Relaxed structures from a DFT study of O2 adsorbed on bare TiC(100)

They can include metastable forms and reference structures, such as a clean host or a free molecule. Learned potentials proposed many of the starting structures, and made any amorphous part.

A slab (C52O2Ti52, net moment 1.6 μB), relaxed in r2SCAN+rVV10 with the first 52 atoms held:
106
Lattice="11.0156 0 0 0 11.0156 0 0 0 24" pbc="T T F"
C 0 0 5
Ti 2.118 0.424 5
C 4.237 0.847 5
Ti 6.355 1.271 5
C 8.473 1.695 5
Ti 10.592 2.118 5
C 1.695 2.542 5
Ti 3.813 2.966 5
C 5.931 3.389 5
Ti 8.05 3.813 5
C 10.168 4.237 5
Ti 1.271 4.66 5
C 3.389 5.084 5
Ti 5.508 5.508 5
C 7.626 5.931 5
Ti 9.745 6.355 5
C 0.847 6.779 5
Ti 2.966 7.203 5
C 5.084 7.626 5
Ti 7.203 8.05 5
C 9.321 8.473 5
Ti 0.424 8.897 5
C 2.542 9.321 5
Ti 4.66 9.745 5
C 6.779 10.168 5
Ti 8.897 10.592 5
Ti 0 0 7.16
C 2.118 0.424 7.16
Ti 4.237 0.847 7.16
C 6.355 1.271 7.16
Ti 8.473 1.695 7.16
C 10.592 2.118 7.16
Ti 1.695 2.542 7.16
C 3.813 2.966 7.16
Ti 5.931 3.389 7.16
C 8.05 3.813 7.16
Ti 10.168 4.237 7.16
C 1.271 4.66 7.16
Ti 3.389 5.084 7.16
C 5.508 5.508 7.16
Ti 7.626 5.931 7.16
C 9.745 6.355 7.16
Ti 0.847 6.779 7.16
C 2.966 7.203 7.16
Ti 5.084 7.626 7.16
C 7.203 8.05 7.16
Ti 9.321 8.473 7.16
C 0.424 8.897 7.16
Ti 2.542 9.321 7.16
C 4.66 9.745 7.16
Ti 6.779 10.168 7.16
C 8.897 10.592 7.16
C -0.001 -0.001 9.323
Ti 2.118 0.423 9.295
C 4.236 0.847 9.32
Ti 6.355 1.271 9.294
C 8.473 1.696 9.319
Ti 10.591 2.118 9.295
C 1.695 2.542 9.32
Ti 3.813 2.966 9.295
C 5.931 3.389 9.32
Ti 8.051 3.812 9.295
C 10.168 4.236 9.319
Ti 1.27 4.66 9.294
C 3.389 5.084 9.32
Ti 5.508 5.508 9.294
C 7.627 5.932 9.322
Ti 9.743 6.363 9.303
C 0.846 6.779 9.322
Ti 2.966 7.203 9.294
C 5.084 7.626 9.319
Ti 7.211 8.052 9.303
C 9.321 8.473 9.321
Ti 0.415 8.896 9.304
C 2.543 9.321 9.319
Ti 4.66 9.744 9.295
C 6.779 10.167 9.322
Ti 8.899 10.584 9.304
Ti 0.002 0.003 11.404
Ti 4.236 0.847 11.399
Ti 8.474 1.692 11.397
Ti 1.694 2.542 11.399
Ti 5.931 3.389 11.399
Ti 10.168 4.238 11.398
Ti 3.39 5.084 11.399
Ti 7.623 5.928 11.399
Ti 0.851 6.777 11.398
Ti 5.086 7.626 11.398
Ti 2.54 9.32 11.397
Ti 6.776 10.171 11.398
C 2.119 0.425 11.502
C 6.354 1.272 11.501
C 10.593 2.119 11.502
C 3.813 2.966 11.502
C 8.048 3.813 11.501
C 1.272 4.66 11.502
C 5.507 5.507 11.501
C 9.746 6.344 11.5
C 2.966 7.201 11.501
C 7.192 8.047 11.501
Ti 9.321 8.473 11.483
C 0.439 8.899 11.492
C 4.661 9.746 11.501
C 8.893 10.606 11.491
O 9.352 8.517 13.72
O 9.928 9.396 14.382

A slab (C52O2Ti52), relaxed in r2SCAN+rVV10 with the first 52 atoms held:
106
Lattice="11.0156 0 0 0 11.0156 0 0 0 24" pbc="T T F"
C 0 0 5
Ti 2.118 0.424 5
C 4.237 0.847 5
Ti 6.355 1.271 5
C 8.473 1.695 5
Ti 10.592 2.118 5
C 1.695 2.542 5
Ti 3.813 2.966 5
C 5.931 3.389 5
Ti 8.05 3.813 5
C 10.168 4.237 5
Ti 1.271 4.66 5
C 3.389 5.084 5
Ti 5.508 5.508 5
C 7.626 5.931 5
Ti 9.745 6.355 5
C 0.847 6.779 5
Ti 2.966 7.203 5
C 5.084 7.626 5
Ti 7.203 8.05 5
C 9.321 8.473 5
Ti 0.424 8.897 5
C 2.542 9.321 5
Ti 4.66 9.745 5
C 6.779 10.168 5
Ti 8.897 10.592 5
Ti 0 0 7.16
C 2.118 0.424 7.16
Ti 4.237 0.847 7.16
C 6.355 1.271 7.16
Ti 8.473 1.695 7.16
C 10.592 2.118 7.16
Ti 1.695 2.542 7.16
C 3.813 2.966 7.16
Ti 5.931 3.389 7.16
C 8.05 3.813 7.16
Ti 10.168 4.237 7.16
C 1.271 4.66 7.16
Ti 3.389 5.084 7.16
C 5.508 5.508 7.16
Ti 7.626 5.931 7.16
C 9.745 6.355 7.16
Ti 0.847 6.779 7.16
C 2.966 7.203 7.16
Ti 5.084 7.626 7.16
C 7.203 8.05 7.16
Ti 9.321 8.473 7.16
C 0.424 8.897 7.16
Ti 2.542 9.321 7.16
C 4.66 9.745 7.16
Ti 6.779 10.168 7.16
C 8.897 10.592 7.16
C 0 0.008 9.336
Ti 2.109 0.41 9.302
C 4.236 0.851 9.328
Ti 6.363 1.274 9.284
C 8.471 1.696 9.318
Ti 10.589 2.127 9.289
C 1.697 2.542 9.33
Ti 3.813 2.969 9.296
C 5.933 3.393 9.312
Ti 8.042 3.81 9.285
C 10.166 4.232 9.309
Ti 1.268 4.674 9.289
C 3.389 5.092 9.318
Ti 5.509 5.508 9.289
C 7.62 5.929 9.308
Ti 9.74 6.352 9.302
C 0.853 6.769 9.318
Ti 2.969 7.204 9.3
C 5.087 7.627 9.32
Ti 7.207 8.051 9.293
C 9.308 8.474 9.318
C 2.553 9.325 9.337
Ti 4.671 9.745 9.293
C 6.783 10.17 9.321
Ti 8.899 10.593 9.296
Ti 0.416 8.883 9.368
Ti 10.972 0.084 11.432
Ti 4.308 0.88 11.385
Ti 8.462 1.706 11.393
Ti 1.698 2.618 11.39
Ti 5.936 3.401 11.395
Ti 10.144 4.236 11.386
Ti 3.405 5.098 11.395
Ti 7.621 5.915 11.385
Ti 0.838 6.73 11.429
Ti 5.105 7.618 11.397
Ti 9.272 8.45 11.424
C 0.387 8.845 11.447
Ti 2.642 9.313 11.436
Ti 6.794 10.176 11.401
C 6.361 1.274 11.508
C 10.586 2.121 11.497
C 3.826 2.986 11.483
C 8.042 3.802 11.491
C 1.27 4.664 11.497
C 5.504 5.503 11.498
C 9.695 6.274 11.452
C 2.978 7.212 11.504
C 7.202 8.045 11.494
C 4.676 9.748 11.496
C 8.897 10.599 11.505
C 2.163 0.487 11.645
O 0.031 8.311 12.618
O 1.627 10.709 12.621

A slab (C52O2Ti52), relaxed in rev-vdW-DF2 with the first 52 atoms held:
106
Lattice="11.0101 0 0 0 11.0101 0 0 0 23.988" pbc="T T F"
C 0 0 4.997
Ti 2.117 0.424 4.997
C 4.235 0.847 4.997
Ti 6.352 1.27 4.997
C 8.469 1.694 4.997
Ti 10.587 2.117 4.997
C 1.694 2.541 4.997
Ti 3.811 2.965 4.997
C 5.928 3.387 4.997
Ti 8.046 3.811 4.997
C 10.163 4.235 4.997
Ti 1.27 4.658 4.997
C 3.387 5.082 4.997
Ti 5.505 5.505 4.997
C 7.622 5.928 4.997
Ti 9.74 6.352 4.997
C 0.847 6.776 4.997
Ti 2.965 7.199 4.997
C 5.082 7.622 4.997
Ti 7.199 8.046 4.997
C 9.316 8.469 4.997
Ti 0.424 8.893 4.997
C 2.541 9.316 4.997
Ti 4.658 9.74 4.997
C 6.776 10.163 4.997
Ti 8.893 10.587 4.997
Ti 0 0 7.156
C 2.117 0.424 7.156
Ti 4.235 0.847 7.156
C 6.352 1.27 7.156
Ti 8.469 1.694 7.156
C 10.587 2.117 7.156
Ti 1.694 2.541 7.156
C 3.811 2.965 7.156
Ti 5.928 3.387 7.156
C 8.046 3.811 7.156
Ti 10.163 4.235 7.156
C 1.27 4.658 7.156
Ti 3.387 5.082 7.156
C 5.505 5.505 7.156
Ti 7.622 5.928 7.156
C 9.74 6.352 7.156
Ti 0.847 6.776 7.156
C 2.965 7.199 7.156
Ti 5.082 7.622 7.156
C 7.199 8.046 7.156
Ti 9.316 8.469 7.156
C 0.424 8.893 7.156
Ti 2.541 9.316 7.156
C 4.658 9.74 7.156
Ti 6.776 10.163 7.156
C 8.893 10.587 7.156
Ti 2.098 0.419 9.303
C 4.233 0.848 9.309
Ti 6.345 1.272 9.282
C 8.47 1.703 9.307
Ti 10.588 2.103 9.305
C 1.689 2.534 9.317
Ti 3.809 2.963 9.287
C 5.927 3.388 9.309
Ti 8.049 3.809 9.288
C 10.163 4.235 9.311
Ti 1.267 4.66 9.288
C 3.389 5.08 9.309
Ti 5.507 5.506 9.287
C 7.628 5.935 9.317
Ti 9.738 6.367 9.306
C 0.847 6.767 9.307
Ti 2.97 7.197 9.281
C 5.083 7.621 9.309
Ti 7.217 8.05 9.303
C 9.32 8.475 9.308
Ti 0.404 8.907 9.322
C 2.547 9.319 9.307
Ti 4.658 9.74 9.287
C 6.769 10.16 9.307
Ti 8.913 10.573 9.322
C 11.006 11.004 9.307
Ti 4.226 0.849 11.391
Ti 8.455 1.698 11.384
Ti 1.693 2.541 11.397
Ti 5.926 3.388 11.389
Ti 10.163 4.235 11.395
Ti 3.391 5.081 11.389
Ti 7.623 5.928 11.397
Ti 0.86 6.772 11.384
Ti 5.09 7.62 11.391
C 0.511 8.832 11.415
Ti 2.55 9.306 11.383
Ti 6.768 10.174 11.383
C 8.804 10.647 11.415
C 2.132 0.432 11.508
C 6.341 1.282 11.492
C 10.591 2.133 11.511
C 3.812 2.965 11.498
C 8.037 3.819 11.493
C 1.278 4.649 11.493
C 5.505 5.503 11.498
C 9.736 6.336 11.511
C 2.975 7.187 11.492
C 7.184 8.037 11.508
C 4.658 9.739 11.492
Ti 9.325 8.482 11.596
Ti 11.001 10.997 11.596
O 9.778 9.165 13.373
O 10.549 10.315 13.373

A slab (C52O2Ti52), relaxed in vdW-DF2 with the first 52 atoms held:
106
Lattice="11.2415 0 0 0 11.2415 0 0 0 24.492" pbc="T T F"
C 0 0 5.103
Ti 2.161 0.433 5.103
C 4.324 0.864 5.103
Ti 6.485 1.297 5.103
C 8.647 1.73 5.103
Ti 10.809 2.161 5.103
C 1.73 2.594 5.103
Ti 3.891 3.027 5.103
C 6.053 3.459 5.103
Ti 8.215 3.891 5.103
C 10.376 4.324 5.103
Ti 1.297 4.755 5.103
C 3.459 5.188 5.103
Ti 5.621 5.621 5.103
C 7.782 6.053 5.103
Ti 9.945 6.485 5.103
C 0.864 6.918 5.103
Ti 3.027 7.351 5.103
C 5.188 7.782 5.103
Ti 7.351 8.215 5.103
C 9.512 8.647 5.103
Ti 0.433 9.079 5.103
C 2.594 9.512 5.103
Ti 4.755 9.945 5.103
C 6.918 10.376 5.103
Ti 9.079 10.809 5.103
Ti 0 0 7.307
C 2.161 0.433 7.307
Ti 4.324 0.864 7.307
C 6.485 1.297 7.307
Ti 8.647 1.73 7.307
C 10.809 2.161 7.307
Ti 1.73 2.594 7.307
C 3.891 3.027 7.307
Ti 6.053 3.459 7.307
C 8.215 3.891 7.307
Ti 10.376 4.324 7.307
C 1.297 4.755 7.307
Ti 3.459 5.188 7.307
C 5.621 5.621 7.307
Ti 7.782 6.053 7.307
C 9.945 6.485 7.307
Ti 0.864 6.918 7.307
C 3.027 7.351 7.307
Ti 5.188 7.782 7.307
C 7.351 8.215 7.307
Ti 9.512 8.647 7.307
C 0.433 9.079 7.307
Ti 2.594 9.512 7.307
C 4.755 9.945 7.307
Ti 6.918 10.376 7.307
C 9.079 10.809 7.307
Ti 2.135 0.427 9.501
C 4.322 0.866 9.507
Ti 6.478 1.299 9.474
C 8.649 1.741 9.505
Ti 10.811 2.141 9.503
C 1.723 2.584 9.517
Ti 3.888 3.024 9.48
C 6.052 3.46 9.506
Ti 8.221 3.889 9.483
C 10.376 4.324 9.511
Ti 1.291 4.758 9.483
C 3.46 5.187 9.506
Ti 5.623 5.622 9.48
C 7.789 6.063 9.517
Ti 9.942 6.507 9.504
C 0.863 6.907 9.505
Ti 3.034 7.348 9.473
C 5.19 7.78 9.507
Ti 7.376 8.221 9.501
C 9.517 8.653 9.499
Ti 0.404 9.099 9.528
C 2.602 9.517 9.505
Ti 4.755 9.945 9.481
C 6.91 10.372 9.505
Ti 9.108 10.79 9.528
C 11.237 11.235 9.498
Ti 4.311 0.866 11.624
Ti 8.63 1.732 11.616
Ti 1.727 2.594 11.632
Ti 6.05 3.459 11.62
Ti 10.376 4.324 11.63
Ti 3.462 5.188 11.62
Ti 7.785 6.052 11.632
Ti 0.881 6.916 11.616
Ti 5.2 7.781 11.624
C 0.532 9.01 11.64
Ti 2.603 9.498 11.614
Ti 6.91 10.391 11.614
C 8.98 10.878 11.64
C 2.175 0.44 11.743
C 6.471 1.312 11.718
C 10.813 2.177 11.747
C 3.892 3.028 11.724
C 8.204 3.902 11.72
C 1.307 4.745 11.72
C 5.62 5.619 11.724
C 9.941 6.469 11.747
C 3.041 7.336 11.718
C 7.337 8.207 11.743
C 4.755 9.944 11.718
Ti 9.523 8.661 11.889
Ti 11.231 11.227 11.889
O 9.974 9.342 13.673
O 10.78 10.548 13.673

A slab (C52O2Ti52), relaxed in RPBE with the first 52 atoms held:
106
Lattice="11.1137 0 0 0 11.1137 0 0 0 24.2136" pbc="T T F"
C 0 0 5.045
Ti 2.137 0.428 5.045
C 4.275 0.855 5.045
Ti 6.412 1.282 5.045
C 8.548 1.71 5.045
Ti 10.686 2.137 5.045
C 1.71 2.565 5.045
Ti 3.847 2.992 5.045
C 5.984 3.419 5.045
Ti 8.122 3.847 5.045
C 10.258 4.275 5.045
Ti 1.282 4.702 5.045
C 3.419 5.129 5.045
Ti 5.557 5.557 5.045
C 7.694 5.984 5.045
Ti 9.832 6.412 5.045
C 0.855 6.839 5.045
Ti 2.992 7.267 5.045
C 5.129 7.694 5.045
Ti 7.267 8.122 5.045
C 9.404 8.548 5.045
Ti 0.428 8.976 5.045
C 2.565 9.404 5.045
Ti 4.702 9.832 5.045
C 6.839 10.258 5.045
Ti 8.976 10.686 5.045
Ti 0 0 7.224
C 2.137 0.428 7.224
Ti 4.275 0.855 7.224
C 6.412 1.282 7.224
Ti 8.548 1.71 7.224
C 10.686 2.137 7.224
Ti 1.71 2.565 7.224
C 3.847 2.992 7.224
Ti 5.984 3.419 7.224
C 8.122 3.847 7.224
Ti 10.258 4.275 7.224
C 1.282 4.702 7.224
Ti 3.419 5.129 7.224
C 5.557 5.557 7.224
Ti 7.694 5.984 7.224
C 9.832 6.412 7.224
Ti 0.855 6.839 7.224
C 2.992 7.267 7.224
Ti 5.129 7.694 7.224
C 7.267 8.122 7.224
Ti 9.404 8.548 7.224
C 0.428 8.976 7.224
Ti 2.565 9.404 7.224
C 4.702 9.832 7.224
Ti 6.839 10.258 7.224
C 8.976 10.686 7.224
Ti 2.117 0.423 9.39
C 4.273 0.857 9.396
Ti 6.404 1.285 9.368
C 8.55 1.72 9.394
Ti 10.687 2.121 9.392
C 1.704 2.557 9.405
Ti 3.844 2.991 9.373
C 5.983 3.42 9.396
Ti 8.126 3.845 9.375
C 10.258 4.275 9.399
Ti 1.278 4.704 9.375
C 3.421 5.128 9.396
Ti 5.559 5.558 9.373
C 7.7 5.992 9.405
Ti 9.83 6.428 9.393
C 0.854 6.83 9.394
Ti 2.999 7.264 9.367
C 5.131 7.692 9.396
Ti 7.286 8.126 9.39
C 9.408 8.555 9.396
Ti 0.406 8.992 9.412
C 2.572 9.407 9.395
Ti 4.702 9.832 9.373
C 6.832 10.255 9.395
Ti 8.998 10.672 9.412
C 11.11 11.108 9.395
Ti 4.264 0.857 11.494
Ti 8.533 1.714 11.486
Ti 1.709 2.564 11.501
Ti 5.981 3.42 11.492
Ti 10.258 4.275 11.498
Ti 3.423 5.128 11.492
Ti 7.695 5.984 11.501
Ti 0.87 6.835 11.486
Ti 5.138 7.692 11.494
C 0.519 8.914 11.525
Ti 2.575 9.392 11.485
Ti 6.831 10.271 11.485
C 8.884 10.749 11.525
C 2.153 0.436 11.623
C 6.401 1.295 11.604
C 10.69 2.154 11.626
C 3.847 2.993 11.61
C 8.112 3.856 11.605
C 1.291 4.693 11.605
C 5.556 5.555 11.61
C 9.828 6.395 11.626
C 3.004 7.254 11.604
C 7.251 8.113 11.623
C 4.702 9.831 11.603
Ti 9.414 8.563 11.713
Ti 11.104 11.099 11.713
O 9.872 9.254 13.515
O 10.646 10.409 13.515

A slab (C52O2Ti52), relaxed in rev-vdW-DF2 with the first 52 atoms held:
106
Lattice="11.0101 0 0 0 11.0101 0 0 0 23.988" pbc="T T F"
C 0 0 4.997
Ti 2.117 0.424 4.997
C 4.235 0.847 4.997
Ti 6.352 1.27 4.997
C 8.469 1.694 4.997
Ti 10.587 2.117 4.997
C 1.694 2.541 4.997
Ti 3.811 2.965 4.997
C 5.928 3.387 4.997
Ti 8.046 3.811 4.997
C 10.163 4.235 4.997
Ti 1.27 4.658 4.997
C 3.387 5.082 4.997
Ti 5.505 5.505 4.997
C 7.622 5.928 4.997
Ti 9.74 6.352 4.997
C 0.847 6.776 4.997
Ti 2.965 7.199 4.997
C 5.082 7.622 4.997
Ti 7.199 8.046 4.997
C 9.316 8.469 4.997
Ti 0.424 8.893 4.997
C 2.541 9.316 4.997
Ti 4.658 9.74 4.997
C 6.776 10.163 4.997
Ti 8.893 10.587 4.997
Ti 0 0 7.156
C 2.117 0.424 7.156
Ti 4.235 0.847 7.156
C 6.352 1.27 7.156
Ti 8.469 1.694 7.156
C 10.587 2.117 7.156
Ti 1.694 2.541 7.156
C 3.811 2.965 7.156
Ti 5.928 3.387 7.156
C 8.046 3.811 7.156
Ti 10.163 4.235 7.156
C 1.27 4.658 7.156
Ti 3.387 5.082 7.156
C 5.505 5.505 7.156
Ti 7.622 5.928 7.156
C 9.74 6.352 7.156
Ti 0.847 6.776 7.156
C 2.965 7.199 7.156
Ti 5.082 7.622 7.156
C 7.199 8.046 7.156
Ti 9.316 8.469 7.156
C 0.424 8.893 7.156
Ti 2.541 9.316 7.156
C 4.658 9.74 7.156
Ti 6.776 10.163 7.156
C 8.893 10.587 7.156
C 0 0.007 9.33
Ti 2.109 0.41 9.294
C 4.234 0.85 9.32
Ti 6.359 1.273 9.278
C 8.467 1.695 9.31
Ti 10.584 2.126 9.282
C 1.696 2.54 9.322
Ti 3.812 2.966 9.289
C 5.93 3.391 9.306
Ti 8.038 3.809 9.279
C 10.161 4.231 9.303
Ti 1.268 4.669 9.282
C 3.388 5.088 9.311
Ti 5.506 5.505 9.283
C 7.616 5.926 9.301
Ti 9.735 6.349 9.295
C 0.852 6.767 9.312
Ti 2.968 7.199 9.292
C 5.084 7.623 9.312
Ti 7.202 8.046 9.285
C 9.305 8.47 9.312
C 2.549 9.32 9.331
Ti 4.669 9.74 9.285
C 6.779 10.165 9.314
Ti 8.893 10.588 9.288
Ti 0.416 8.879 9.356
Ti 10.962 0.083 11.422
Ti 4.304 0.878 11.377
Ti 8.459 1.706 11.384
Ti 1.697 2.614 11.382
Ti 5.933 3.398 11.387
Ti 10.141 4.234 11.378
Ti 3.402 5.094 11.387
Ti 7.615 5.913 11.377
Ti 0.841 6.724 11.42
Ti 5.101 7.614 11.389
Ti 9.263 8.448 11.415
Ti 2.641 9.304 11.426
Ti 6.789 10.171 11.391
C 6.359 1.274 11.507
C 10.58 2.122 11.495
C 3.824 2.985 11.483
C 8.038 3.801 11.49
C 1.27 4.661 11.496
C 5.501 5.5 11.497
C 9.688 6.271 11.453
C 2.977 7.206 11.5
C 7.196 8.041 11.493
C 0.39 8.846 11.466
C 4.676 9.743 11.494
C 8.891 10.595 11.502
C 2.165 0.491 11.661
O 0.016 8.286 12.625
O 1.627 10.701 12.629

A slab (C52O2Ti52), relaxed in vdW-DF2 with the first 52 atoms held:
106
Lattice="11.2415 0 0 0 11.2415 0 0 0 24.492" pbc="T T F"
C 0 0 5.103
Ti 2.161 0.433 5.103
C 4.324 0.864 5.103
Ti 6.485 1.297 5.103
C 8.647 1.73 5.103
Ti 10.809 2.161 5.103
C 1.73 2.594 5.103
Ti 3.891 3.027 5.103
C 6.053 3.459 5.103
Ti 8.215 3.891 5.103
C 10.376 4.324 5.103
Ti 1.297 4.755 5.103
C 3.459 5.188 5.103
Ti 5.621 5.621 5.103
C 7.782 6.053 5.103
Ti 9.945 6.485 5.103
C 0.864 6.918 5.103
Ti 3.027 7.351 5.103
C 5.188 7.782 5.103
Ti 7.351 8.215 5.103
C 9.512 8.647 5.103
Ti 0.433 9.079 5.103
C 2.594 9.512 5.103
Ti 4.755 9.945 5.103
C 6.918 10.376 5.103
Ti 9.079 10.809 5.103
Ti 0 0 7.307
C 2.161 0.433 7.307
Ti 4.324 0.864 7.307
C 6.485 1.297 7.307
Ti 8.647 1.73 7.307
C 10.809 2.161 7.307
Ti 1.73 2.594 7.307
C 3.891 3.027 7.307
Ti 6.053 3.459 7.307
C 8.215 3.891 7.307
Ti 10.376 4.324 7.307
C 1.297 4.755 7.307
Ti 3.459 5.188 7.307
C 5.621 5.621 7.307
Ti 7.782 6.053 7.307
C 9.945 6.485 7.307
Ti 0.864 6.918 7.307
C 3.027 7.351 7.307
Ti 5.188 7.782 7.307
C 7.351 8.215 7.307
Ti 9.512 8.647 7.307
C 0.433 9.079 7.307
Ti 2.594 9.512 7.307
C 4.755 9.945 7.307
Ti 6.918 10.376 7.307
C 9.079 10.809 7.307
C 0.003 0.009 9.538
Ti 2.154 0.42 9.471
C 4.322 0.869 9.519
Ti 6.492 1.3 9.465
C 8.642 1.731 9.506
Ti 10.806 2.171 9.475
C 1.732 2.593 9.522
Ti 3.891 3.029 9.481
C 6.055 3.462 9.5
Ti 8.205 3.887 9.467
C 10.375 4.317 9.499
Ti 1.296 4.769 9.472
C 3.46 5.198 9.507
Ti 5.624 5.621 9.47
C 7.776 6.05 9.496
Ti 9.939 6.481 9.491
C 0.872 6.904 9.512
Ti 3.032 7.35 9.485
C 5.193 7.783 9.508
Ti 7.355 8.216 9.475
C 9.497 8.647 9.512
C 2.605 9.52 9.539
Ti 4.766 9.945 9.477
C 6.921 10.38 9.511
Ti 9.08 10.811 9.481
Ti 0.424 9.062 9.573
Ti 4.4 0.905 11.612
Ti 8.623 1.747 11.615
Ti 1.736 2.679 11.617
Ti 6.057 3.474 11.615
Ti 10.346 4.321 11.608
Ti 3.484 5.203 11.616
Ti 7.778 6.032 11.606
Ti 5.218 7.768 11.618
Ti 6.929 10.388 11.623
Ti 11.167 0.106 11.668
C 6.489 1.3 11.739
C 10.797 2.165 11.727
C 3.907 3.052 11.704
C 8.203 3.878 11.716
C 1.297 4.758 11.729
C 5.618 5.614 11.726
C 9.889 6.394 11.679
Ti 0.862 6.842 11.658
C 3.046 7.359 11.736
C 7.35 8.209 11.722
Ti 9.437 8.621 11.652
C 0.391 9.019 11.693
Ti 2.727 9.484 11.671
C 4.776 9.944 11.727
C 9.076 10.82 11.738
C 2.228 0.526 11.944
O 0.032 8.48 12.867
O 1.662 10.93 12.864

A slab (C52O2Ti52), relaxed in RPBE with the first 52 atoms held:
106
Lattice="11.1137 0 0 0 11.1137 0 0 0 24.2136" pbc="T T F"
C 0 0 5.045
Ti 2.137 0.428 5.045
C 4.275 0.855 5.045
Ti 6.412 1.282 5.045
C 8.548 1.71 5.045
Ti 10.686 2.137 5.045
C 1.71 2.565 5.045
Ti 3.847 2.992 5.045
C 5.984 3.419 5.045
Ti 8.122 3.847 5.045
C 10.258 4.275 5.045
Ti 1.282 4.702 5.045
C 3.419 5.129 5.045
Ti 5.557 5.557 5.045
C 7.694 5.984 5.045
Ti 9.832 6.412 5.045
C 0.855 6.839 5.045
Ti 2.992 7.267 5.045
C 5.129 7.694 5.045
Ti 7.267 8.122 5.045
C 9.404 8.548 5.045
Ti 0.428 8.976 5.045
C 2.565 9.404 5.045
Ti 4.702 9.832 5.045
C 6.839 10.258 5.045
Ti 8.976 10.686 5.045
Ti 0 0 7.224
C 2.137 0.428 7.224
Ti 4.275 0.855 7.224
C 6.412 1.282 7.224
Ti 8.548 1.71 7.224
C 10.686 2.137 7.224
Ti 1.71 2.565 7.224
C 3.847 2.992 7.224
Ti 5.984 3.419 7.224
C 8.122 3.847 7.224
Ti 10.258 4.275 7.224
C 1.282 4.702 7.224
Ti 3.419 5.129 7.224
C 5.557 5.557 7.224
Ti 7.694 5.984 7.224
C 9.832 6.412 7.224
Ti 0.855 6.839 7.224
C 2.992 7.267 7.224
Ti 5.129 7.694 7.224
C 7.267 8.122 7.224
Ti 9.404 8.548 7.224
C 0.428 8.976 7.224
Ti 2.565 9.404 7.224
C 4.702 9.832 7.224
Ti 6.839 10.258 7.224
C 8.976 10.686 7.224
C 0.001 0.007 9.422
Ti 2.129 0.414 9.374
C 4.273 0.858 9.408
Ti 6.419 1.286 9.362
C 8.546 1.712 9.396
Ti 10.683 2.147 9.368
C 1.712 2.564 9.41
Ti 3.848 2.995 9.375
C 5.986 3.423 9.392
Ti 8.113 3.844 9.364
C 10.257 4.27 9.389
Ti 1.28 4.713 9.367
C 3.421 5.137 9.397
Ti 5.559 5.556 9.367
C 7.688 5.981 9.387
Ti 9.826 6.408 9.383
C 0.861 6.83 9.402
Ti 2.997 7.267 9.379
C 5.133 7.695 9.399
Ti 7.27 8.121 9.371
C 9.392 8.549 9.402
C 2.573 9.409 9.423
Ti 4.714 9.832 9.371
C 6.843 10.261 9.4
Ti 8.977 10.689 9.375
Ti 0.419 8.961 9.452
Ti 11.057 0.094 11.528
Ti 4.349 0.89 11.482
Ti 8.535 1.724 11.486
Ti 1.715 2.644 11.486
Ti 5.989 3.432 11.489
Ti 10.233 4.273 11.48
Ti 3.439 5.142 11.489
Ti 7.687 5.967 11.479
Ti 0.85 6.777 11.523
Ti 5.152 7.684 11.49
Ti 9.341 8.525 11.517
Ti 2.679 9.388 11.532
Ti 6.853 10.268 11.493
C 6.417 1.286 11.621
C 10.677 2.142 11.609
C 3.861 3.014 11.594
C 8.113 3.837 11.602
C 1.282 4.704 11.609
C 5.554 5.552 11.61
C 9.779 6.327 11.563
C 3.009 7.275 11.613
C 7.264 8.117 11.604
C 0.391 8.925 11.598
C 4.721 9.834 11.608
C 8.974 10.697 11.614
C 2.191 0.503 11.8
O 0.015 8.36 12.755
O 1.648 10.811 12.757
